crystal; system; functional; remark; result
gaseous PbOCl; name: chlorooxolead; G0W0@ωB97X-D3(BJ)//ωB97X-D3(BJ); not checked against measurements; "ionization energy of occupied level 13, counted from the highest, degenerate levels grouped 24.2 eV; ionization energy of occupied level 14, counted from the highest, degenerate levels grouped 26.9 eV; ionization energy of occupied level 15, counted from the highest, degenerate levels grouped 29.1 eV"
substitutional H at a top-layer Si site of the Si-terminated IrSi(011) surface; b < a < c convention, H at the vacancy's side, vacancy formation taken into account; rev-vdW-DF2; -; "height of H relative to the top atomic plane of the clean surface 0.58 angstrom; Δr(H) relative to the lattice site 2.14 angstrom; distance from the hydrogen atom to its nearest iridium neighbor 1.61 angstrom; AIM atomic charge q_H -0.07 e; largest atomic displacement in the host lattice 0.25 angstrom"
Si0.75Ge0.25(001)/SiO2 interface with Si0.75Ge0.25 pseudomorphically strained to Si; Si dangling bond (backed by two Si and one Ge, a model of the Pb1 centre) near the interface, 1.0 Å into the Si0.75Ge0.25 from interface 1, total charge 0, reaction: Si-F + H2O → Si-OH + HF; HISS; "one path at one site in one model; a higher saddle may be missing; not checked against measurements"; energy of the transition state with respect to a lone neutral passivated site and a free H2O molecule 1.39 eV
a free-standing (-111) film of 6 cation layers cut from monoclinic (P21/c) HfO2; bare, doped with 2 Y for Hf and 1 O vacancy per 44 Å² cell, dopants in the second cation layer; r2SCAN+rVV10; "not checked against measurements; includes a move of the O vacancy to the surface"; "solution energy relative to bixbyite Y2O3 and monoclinic HfO2 0.283 eV per Y; E_vac offset change vs. undoped film (dopant-side face − far face) -0.84 eV"
amorphous HfO2 capacitor with Ti3AlC(001) electrodes; "Hf atom (bonded to 1 N at 2.04 Å and 5 O at 2.06 to 2.39 Å; bonded to the added N; 2.8 Å into the amorphous HfO2 from the electrode's outer plane) at N on O's site (1.6 Å into the amorphous HfO2 from the electrode's outer plane) in a stack"; PBEsol ΔSCF on r2SCAN geometries; "atoms' shifts narrowly missed their lab check; one small model of the interface; the stack's own moments are left out; the oxide's binding energies are probably too high"; Hf 4f binding energy relative to gas-phase HfF4 (solid referenced to the Fermi level, gas to the vacuum level) -8.69 eV
otherwise clean Si0.5Ge0.5(001)(2×1) of an unrelaxed epilayer lattice-locked to silicon, −2.0% biaxial strain; "reaction AsH2* → AsH* + H* (decomposition of an adsorbed fragment; the group's H moves to a surface Si atom that is two bonds from its site, and its As atom bonds to a surface Ge atom that is two bonds from its site) at the two atoms of one dimer (Si-AsH2 and Si-H), 2.36 nm² supercell"; r2SCAN+rVV10; "this method missed its lab check on barriers; a state with two lone dangling bonds may have a lower, spin-polarized form; one random arrangement of the alloy; the reference surface relaxed to a lower form"; backward reaction barrier 0.88 eV
water interstitial (H2O or 2 OH) in amorphous In-Ga-Zn oxide of atomic ratio In:Ga:Zn = 1:1:4; averaged over void-adjacent sites, EF at the CBM, relative to H₂O(g); DFT-r2SCAN; "a learned potential made the glass; not checked against measurements, and a related check on crystals missed; without dispersion"; E_form, q = 0, whole-molecule configuration -0.79 eV
the fourth transition state in the aqueous cleavage of the Si-N bond of Si(SiH3)2(NH2)-NHSiH3 (a cluster model of silicon-rich nitride) by water (helped by H3PO4); "3 further explicit waters, etchant at 1 mol/L, associative path; at this point: H transfer"; ωB97M-V/SMD//B3LYP-D4; -; "Si–N(leaving group) Wiberg bond index 0.42; IAO partial charge of the central Si 1.05 e; IAO charge q(N) of the leaving atom -0.92 e"
TS of the protolysis TaI5(g) + (CH3)2NNH2(g) → Ta(CH3N(CH3)NH)I4(g) + HI(g); step 2 of the 2-step singlet mechanism; ωB97X-D3(BJ); -; "length of the Ta–I bond that is cleaved in the reaction 4.87 angstrom; MBO of the Ta–I bond that breaks in the reaction 0.03; length of the H–N bond that is cleaved in the reaction 1.46 angstrom; MBO of the H–N bond that breaks in the reaction 0.20; d(Ta–N) for the bond formed by the reaction 2.09 angstrom; Mayer bond order of the Ta–N bond formed in the reaction 1.31"
Si DB with three O nearest neighbours near the Si(001)/SiO2 interface (model #3); 3.6 Å into the amorphous SiO2 from interface 2, total charge 0, reaction: Si-H + NH3 → Si-NH2 + H2; HISS; "one path at one site in one model; an end point may not be fully relaxed; the products have a lower arrangement; not checked against measurements"; activation energy for the reverse reaction, Ea,r 1.82 eV
Cu(110) with no preadsorbed species; "band of the rock of CH3 bonded to N (the highest in wavenumber of 4 such; one mode per cell) at the reacting site after the step SiMe3(NMe2) → SiMe3* + NMe2*, 1.1 nm² surface cell"; DFT-PBEsol; "such values missed their lab check in r2SCAN+rVV10; the product may have lower forms"; harmonic wavenumber 1177 cm⁻¹
α-cristobalite SiO2(101) surface with 4.9 single silanol groups per nm²; band of the symmetric Ge-O stretch of OH bonded to Ge (one mode per cell) at the reacting site before the step Ge-O-H* + Hf(NMe2)4 → Ge-O-Hf(NMe2)3* + HNMe2 (earlier: GeCl4 binds at O-H and loses Cl as HCl, then H2O replaces the grafted group's Cl with OH, releasing HCl (three times)), 1.6 nm² surface cell; rev-vdW-DF2; "such values missed their lab check in r2SCAN+rVV10; less sure, as it couples to atoms that were held"; harmonic wavenumber 672 cm⁻¹
orthorhombic (Pca2_1) ZrO2(001) ferroelectric capacitor with Mo(110) electrodes at zero bias; 8 cation planes thick, bcc Mo strained to fit the film, abrupt single-domain model, polarization counted from cubic fluorite, with 1/2 O added for each outermost cation at its top interface, polarized toward the top interface; PBEsol on r2SCAN+rVV10 geometries; not checked against measurements; n-type Schottky barrier shift at the top interface with respect to the stoichiometric case -0.01 eV
amorphous Ga-Zn oxide (Ga:Zn = 2:1); Zn atom (bonded to 4 O at 1.88 to 2.37 Å), defect-free, quenched sample 5; r2SCAN with semicore states; "such values missed their lab check; a learned potential made the glass"; electric quadrupole interaction constant C_Q(⁶⁷Zn) 39.7 MHz
wurtzite gallium mononitride; fluorine dopant on a nitrogen site paired with a fluorine dopant on a nitrogen site, charge +1, spin 1/2, about C1 symmetry, nucleus: Ga with 3 N at 1.95 to 1.99 Å, with the most spin; DD-PBE0 on HSE06 geometries; this charge is never the stable one; "CQ(⁶⁹Ga) 23.8 MHz; net unpaired spin inside the atomic Voronoi polyhedron 0.216 electrons"
P21/c monoclinic phase of ZrO2 with Eu dopants at 6.25% of cation sites and charge-neutralizing O vacancies at 1.56% of sites; no applied stress, one SQS realization with cell contents Zr30Eu2O63; r2SCAN+rVV10; not checked against measurements; mean high-frequency relative permittivity 4.80